Computed values

1. gaseous MoCpCl(CO), name: carbonylchloro(cyclopentadienyl)molybdenum: G0W0@ωB97X-D3(BJ)//ωB97X-D3(BJ) (remark: not checked against measurements) electron binding energy of occupied level 7, numbered downward from the highest with degenerate levels taken together 11.4 eV, electron binding energy of occupied level 8, numbered downward from the highest with degenerate levels taken together 12.0 eV, electron binding energy of occupied level 9, numbered downward from the highest with degenerate levels taken together 13.8 eV, electron binding energy of occupied level 10, numbered downward from the highest with degenerate levels taken together 14.0 eV, electron binding energy of occupied level 11, numbered downward from the highest with degenerate levels taken together 14.7 eV, electron binding energy of occupied level 12, numbered downward from the highest with degenerate levels taken together 15.0 eV
2. SiHN(C(CH3)(NCH3))(CH3)* → Me-amd* + SiH* on the Co(0001) surface, Me-amd: N,N'-dimethylacetamidinate: RPBE//rev-vdW-DF2 (remark: not checked against measurements) reaction energy at infinite separation of the adsorbed species -0.02 eV
3. clean Al-adatom-reconstructed AlN(0001)-2×2, neutral As atom on N's site, computational cell spanning 1.00 nm^2: HSE06-D3(BJ)//r2SCAN+rVV10 (remark: includes a rearrangement of the surface; its k-points omit Γ, so the gap may be too wide) calculated E_gap (slab with surface states), As in the second atomic layer 1.50 eV, highest occupied level of the slab with As in the second atomic layer, relative to vacuum -4.33 eV, lowest unoccupied level of the slab with As in the second atomic layer, relative to vacuum -2.82 eV, calculated gap of the thin slab with its surface states (with As in the fourth atomic layer) 1.72 eV, highest occupied level of the slab (with As in the fourth atomic layer, relative to vacuum) -4.54 eV, lowest unoccupied level of the slab (with As in the fourth atomic layer, relative to vacuum) -2.82 eV
4. indium zinc oxide (amorphous, 2 In per 1 Zn), In atom (bonded to 4 O and 1 H; to 4 O without the defect; 2.07 Å from the defect) at an O vacancy holding one H (charge -1; as H on metal; the missing O was bonded to 3 In; nearest metals In at 1.7 Å, In at 2.3 Å, In at 2.5 Å, In at 3.0 Å and In at 3.0 Å): LAK on r2SCAN geometries (remark: such values missed their lab check, which had only other elements; a learned potential made the glass; the structure isn't a minimum in HSE06; it may ionize in a larger cell; metals trap two of the electrons, and in HSE06 such forms are almost never as stable as charge +1) indium-115 quadrupolar coupling C_Q 249 MHz
5. bare Ta(110), surface Ta atom (bonded to 10 Ta, and to Cl of the adsorbate; level with the adsorbate-free surface's top heavy atom; one of 4 alike) beside intact adsorbed MoCl5, coverage 0.81 per nm²: PBEsol ΔSCF on r2SCAN+rVV10 geometries (remark: its lab check passed, but had no case like this; at best metastable, as a reacted form is lower) Ta 4f7/2 core-level binding energy relative to E_F (calibrated against one experimental peak) 22.00 eV, Ta 4f7/2 binding energy shift relative to the substrate peak 0.44 eV
6. scission of surface-bound SiBr2(CH3)2 into surface-bound SiBr2CH3 and CH3 on W(110): rev-vdW-DF2 (remark: not checked against measurements) reaction energy at infinite separation of the adsorbed species -1.62 eV
7. Sr-doped polar orthorhombic ZrO2 (Pca2₁) with Sr on 6.25% of cation sites and charge-compensating vacancies on 3.12% of O sites, (111)-oriented film at 0% biaxial strain, single Zr30Sr2O62 special quasirandom structure, lowest unconstrained polarization-switching path found for 32 formula units: HSE06 on r2SCAN+rVV10 geometries (remark: not checked against measurements) energy barrier for polarization reversal 34.6 meV per formula unit
8. B-O bond cleavage in B(OH)2-OSi(OH)3 (a borosilicate glass cluster model) by F⁻ in aqueous solution, no added explicit waters, c(etchant) = 1 mol dm⁻³, via an associative pathway: LC-ωPBE-D3(BJ)/SMD//B3LYP-D4 (remark: this method missed its lab check; with so few waters the barrier may be far off) overall free-energy barrier ΔG‡ (25 °C, largest climb from the reactants or any earlier minimum) 90.6 kJ/mol, log10 k (Eyring, per bond, k in s⁻¹, 25 °C, 1 M etchant) -3.1